Computed values

Calculations on AlAsO₄ (No. 65) (temperature: 300, grain: 20) with r²SCAN yield a highest principal lattice thermal conductivity (LTC) at room temperature from an r2SCAN phonon BTE calculation of 69.14 W/(m·K), an isotopically pure average lattice thermal conductivity at room temperature (r2SCAN, BTE) of 49.05 W/(m·K), a four-phonon contribution to the total scattering rate of heat-carrying phonons at room temperature (BTE, r2SCAN) of 3.4 %, a phonon mean free path at which the normalized cumulative κL reaches 0.5 (BTE with r2SCAN, T = 300 K) of 67.4 nm, a κph,a (300 K, r2SCAN BTE) of 25.67 W/(m·K) and a r2SCAN lattice thermal conductivity κL in the b direction at room temperature from the phonon Boltzmann equation of 52.04 W/(m·K).
With r²SCAN, we obtain for MgAs2O6 (P-31m) (temperature: 300) a highest principal lattice thermal conductivity (LTC) at room temperature from an r2SCAN phonon BTE calculation of 24.70 W/(m·K), an isotopically pure average lattice thermal conductivity at room temperature (r2SCAN, BTE) of 19.75 W/(m·K), a four-phonon contribution to the total scattering rate of heat-carrying phonons at room temperature (BTE, r2SCAN) of 4.3 %, a phonon mean free path at which the normalized cumulative κL reaches 0.5 (BTE with r2SCAN, T = 300 K) of 45.4 nm, a κph,a (300 K, r2SCAN BTE) of 24.70 W/(m·K) and a r2SCAN lattice thermal conductivity κL in the b direction at room temperature from the phonon Boltzmann equation of 24.70 W/(m·K).
Calculations on CsNbTe₄W (No. 57) (temperature: 300) with r²SCAN yield a highest principal lattice thermal conductivity (LTC) at room temperature from an r2SCAN phonon BTE calculation of 2.64 W/(m·K), an isotopically pure average lattice thermal conductivity at room temperature (r2SCAN, BTE) of 1.96 W/(m·K), a four-phonon contribution to the total scattering rate of heat-carrying phonons at room temperature (BTE, r2SCAN) of 9.3 %, a phonon mean free path at which the normalized cumulative κL reaches 0.5 (BTE with r2SCAN, T = 300 K) of 24.4 nm, a κph,a (300 K, r2SCAN BTE) of 2.62 W/(m·K) and a r2SCAN lattice thermal conductivity κL in the b direction at room temperature from the phonon Boltzmann equation of 0.50 W/(m·K).
Calculations on AsGeIrPtS₂ (No. 29) with r²SCAN+rVV10 yield a highest principal lattice thermal conductivity (LTC) at room temperature from an r2SCAN phonon BTE calculation of 29.58 W/(m·K).
Calculations on CdBe4Se5 (I-4m2) (temperature: 300) with r²SCAN+rVV10 yield a highest principal lattice thermal conductivity (LTC) at room temperature from an r2SCAN phonon BTE calculation of 17.34 W/(m·K), an isotopically pure average lattice thermal conductivity at room temperature (r2SCAN, BTE) of 15.14 W/(m·K), a four-phonon contribution to the total scattering rate of heat-carrying phonons at room temperature (BTE, r2SCAN) of 10.9 %, a phonon mean free path at which the normalized cumulative κL reaches 0.5 (BTE with r2SCAN, T = 300 K) of 43.8 nm, a κph,a (300 K, r2SCAN BTE) of 17.34 W/(m·K) and a r2SCAN lattice thermal conductivity κL in the b direction at room temperature from the phonon Boltzmann equation of 17.34 W/(m·K).
Calculations on B₄Nb₃O₁₆Ta (No. 115) (temperature: 300) with r²SCAN yield a highest principal lattice thermal conductivity (LTC) at room temperature from an r2SCAN phonon BTE calculation of 39.10 W/(m·K), an isotopically pure average lattice thermal conductivity at room temperature (r2SCAN, BTE) of 33.22 W/(m·K), a four-phonon contribution to the total scattering rate of heat-carrying phonons at room temperature (BTE, r2SCAN) of 2.2 %, a phonon mean free path at which the normalized cumulative κL reaches 0.5 (BTE with r2SCAN, T = 300 K) of 148.1 nm, a κph,a (300 K, r2SCAN BTE) of 30.06 W/(m·K) and a r2SCAN lattice thermal conductivity κL in the b direction at room temperature from the phonon Boltzmann equation of 30.06 W/(m·K).
With r²SCAN+rVV10, we obtain for Sb₂Te₃ (No. 12) (temperature: 300) a highest principal lattice thermal conductivity (LTC) at room temperature from an r2SCAN phonon BTE calculation of 1.90 W/(m·K), an isotopically pure average lattice thermal conductivity at room temperature (r2SCAN, BTE) of 1.21 W/(m·K), a four-phonon contribution to the total scattering rate of heat-carrying phonons at room temperature (BTE, r2SCAN) of 8.3 %, a phonon mean free path at which the normalized cumulative κL reaches 0.5 (BTE with r2SCAN, T = 300 K) of 18.7 nm, a κph,a (300 K, r2SCAN BTE) of 0.66 W/(m·K) and a r2SCAN lattice thermal conductivity κL in the b direction at room temperature from the phonon Boltzmann equation of 1.90 W/(m·K). In experiments on Sb2Te3 (R-3m), the thermal conductivity is 4 W/(m K) (in the basal plane, bulk, approximate).
With r²SCAN, we obtain for O₂Sn (No. 12) (temperature: 300) a highest principal lattice thermal conductivity (LTC) at room temperature from an r2SCAN phonon BTE calculation of 43.13 W/(m·K), an isotopically pure average lattice thermal conductivity at room temperature (r2SCAN, BTE) of 27.42 W/(m·K), a four-phonon contribution to the total scattering rate of heat-carrying phonons at room temperature (BTE, r2SCAN) of 4.0 %, a phonon mean free path at which the normalized cumulative κL reaches 0.5 (BTE with r2SCAN, T = 300 K) of 83.8 nm, a κph,a (300 K, r2SCAN BTE) of 16.87 W/(m·K) and a r2SCAN lattice thermal conductivity κL in the b direction at room temperature from the phonon Boltzmann equation of 43.13 W/(m·K). Measurements on O2Sn (rutile, P42/mnm) find a thermal conductivity of 55 W/(m K) (in the basal plane).